Computed values

[r2SCAN meta-GGA] WPd12In3 (P4/mmm, No. 123): mean interband ε2 from 800 to 2500 nm = 50
[r2SCAN meta-GGA] TiTaWRh (P4mm, No. 99): volume = 15.8 Å³/atom
[r2SCAN meta-GGA] AmZr7O16 (P1, No. 1): other spins edge below the valence band top = 0.67 eV, other spins edge above the conduction band bottom = 1.80 eV
[r2SCAN meta-GGA] Mg2FeIrP2 (Ibam, No. 72): computed band gap with spin-orbit coupling = 0.00 eV
[r2SCAN+rVV10] BaAu2Te2S6 (P-1, No. 2): energy of formation = -0.40 eV/atom
[r2SCAN meta-GGA] IrGa2 (Cmcm, No. 63): electrons per atom (filled shells, Ir 5d) = 8.0, band centre from the Fermi level (filled shells, Ir 5d) = -3.30 eV, electrons per atom (filled shells, Ga 4s) = 1.0, band centre from the Fermi level (filled shells, Ga 4s) = -7.34 eV, electrons per atom (filled shells, Ga 4p) = 2.1, band centre from the Fermi level (filled shells, Ga 4p) = -4.52 eV
[r2SCAN meta-GGA] HfMnAl5 (P4/mmm): states at the Fermi level = 0.27 per eV per atom
[r2SCAN meta-GGA] Ba2Pd4GeSb3 (P-4m2, No. 115): states at the Fermi level per eV per atom of its element (Ba 5d) = 0.47, states at the Fermi level per eV per atom of its element (Pd 4d) = 0.35, states at the Fermi level per eV per atom of its element (Ge 4s) = 0.12, states at the Fermi level per eV per atom of its element (Ge 4p) = 0.44, states at the Fermi level per eV per atom of its element (Sb 5s) = 0.043, states at the Fermi level per eV per atom of its element (Sb 5p) = 0.63
[r2SCAN meta-GGA] SrCa2Pd6PtB2 (R-3m, No. 166): unscreened plasma energy of free electrons = 2.84 eV, least unscreened plasma energy over polarisations = 2.39 eV, lowest plasmon = 10.00 eV, plasmonic quality −ε1/ε2 at 633 nm = 0.23, sunlight absorbed by an opaque piece = 41 %, daylight through a 10 nm film = 27 %
[r2SCAN meta-GGA] BaMg2NiIn (P4/mmm): energy of formation = -0.22 eV/atom
[r2SCAN meta-GGA] Pt4AgZn8 (Pmm2, No. 25): unscreened plasma energy of free electrons = 5.74 eV, least unscreened plasma energy over polarisations = 4.52 eV, lowest plasmon = 13.20 eV, plasmonic quality −ε1/ε2 at 633 nm = 0.65, sunlight absorbed by an opaque piece = 33 %, daylight through a 10 nm film = 31 %
[r2SCAN meta-GGA] KCaNb2O6F (Imma, No. 74): mean Bader basin volume (K) = 16.7 Å³, mean Bader basin volume (Ca) = 12.3 Å³, mean Bader basin volume (Nb) = 8.9 Å³, mean Bader basin volume (O) = 14.2 Å³, mean Bader basin volume (F) = 14.9 Å³
[r2SCAN+rVV10] Cs4MgCl6 (R-3c, No. 167): volume = 34.3 Å³/atom
[r2SCAN meta-GGA] ZrNi2B2 (I4/mmm, No. 139): unscreened plasma energy of free electrons = 4.87 eV, least unscreened plasma energy over polarisations = 3.87 eV, lowest plasmon = 10.24 eV, plasmonic quality −ε1/ε2 at 633 nm = 0.35, sunlight absorbed by an opaque piece = 37 %, daylight through a 10 nm film = 31 %
[r2SCAN+rVV10] AuSn2SeS3 (R-3m, No. 166): bulk modulus = 48 GPa
[r2SCAN meta-GGA] Nb3Mn2Ru (P4/mmm, No. 123): interband ε2 (3 eV) = 27, interband ε2 (5 eV) = 20